PBEsol ΔSCF on r²SCAN+rVV10 geometries gives a surface O atom (bonded to H and Al, and to Al of the adsorbate; accepting an H bond from O; level with the adsorbate-free surface's top heavy atom) beside reacted AlMe3 (split into C2H6Al (on Al and O) and CH3 (on Al)) on hydroxylated α-Al2O3(1-102) substrate with 4.1 × 10¹⁴ terminal and 4.1 × 10¹⁴ bridging OH groups per cm² (at a coverage of 0.82/nm²) (remark: its lab check passed, but had no case like this; other products may be lower) a core-level O 1s binding energy (from the vacuum level of the adsorbate-free surface, calibrated to one measured line) of 538.05 eV and a core-level O 1s binding-energy shift (relative to the substrate's own line) of 2.18 eV. HSE06 ΔSCF on r²SCAN+rVV10 geometries gives a surface O atom (bonded to 2 H and Hf; donating an H bond to O; 1.1 Å below the adsorbate-free surface's top heavy atom) beside reacted SiH3Cl (split into SiH3 (on O) and Cl (on Hf)) on a-HfO2 functionalized with OH at 6.7 groups/nm² (at a coverage of 0.84/nm²) (remark: its lab check passed, but had no case like this; one small patch, and a learned potential made the glass; other products may be lower) a core-level O 1s binding energy (from the vacuum level of the adsorbate-free surface, calibrated to one measured line) of 537.90 eV and a core-level O 1s binding-energy shift (relative to the substrate's own line) of 3.55 eV. r²SCAN ΔSCF on r²SCAN+rVV10 geometries gives an O atom (in O2; bonded to O; accepting an H bond from N) of reacted O3 (split into H2NO (with NH2 from the slab, with no bond to the surface) and O2 (on Si)) on (101) face of alpha-cristobalite (SiO2) bearing 4.9 NH2 groups per square nanometer (at a coverage of 0.61/nm²) (remark: its lab check passed, but had no case like this; one of several forms of this termination; the surface is metastable, as it has a lower form; other products may be lower; less sure, as electrons probably drifted into a level that the hole pulls down) a core-level O 1s binding energy (from the vacuum level of the adsorbate-free surface, calibrated to one measured line) of 536.66 eV, a core-level O 1s binding-energy shift (relative to the substrate's own line) of 0.30 eV and a final-state (screening) part of the O 1s shift (relative to the substrate's own line) of -1.42 eV. PBEsol ΔSCF on r²SCAN+rVV10 geometries gives a surface O atom (bonded to H and Zn, and to Hf of the adsorbate; donating an H bond to O; 0.5 Å above the adsorbate-free surface's top heavy atom; one of 2 alike) beside intact adsorbed HfCp(NMe2)3 on hydroxylated wurtzite ZnO(0001), with 5.6 bridging OH per nm² (coverage 0.92 per nm²) (remark: its lab check passed, but had no case like this; the slab has an unscreened polarization field; partly dissociated, with a bond stretched by over 18%; the slab's own field lowers the top's lines by roughly 0.2 eV against the substrate's; a bond of the surface opens) a core-level O 1s binding energy (from the vacuum level of the adsorbate-free surface, calibrated to one measured line) of 533.90 eV and a core-level O 1s binding-energy shift (relative to the substrate's own line) of 0.38 eV. PBEsol ΔSCF on r²SCAN+rVV10 geometries predicts that a surface O atom (bonded to 3 In, and to Hf of the adsorbate; 0.7 Å below the adsorbate-free surface's top heavy atom; one of 2 alike) beside reacted HfCl4 (split into Cl3Hf (on In and O) and Cl (on In)) on hydroxyl-terminated bixbyite In2O3(111) with 3.4 bridging OH groups per square nanometer (at a coverage of 0.56/nm²) (remark: its lab check passed, but had no case like this; other products may be lower) has a core-level O 1s binding energy (from the vacuum level of the adsorbate-free surface, calibrated to one measured line) of 534.42 eV and a core-level O 1s binding-energy shift (relative to the substrate's own line) of 0.36 eV.